| Formula | Symmetry | Functional | Average nearest-neighbor distance around Bi (CN = 6) [Å] |
|---|---|---|---|
| In2BiSb3Te2 | P1 | GGA-PBEsol | 3.166 |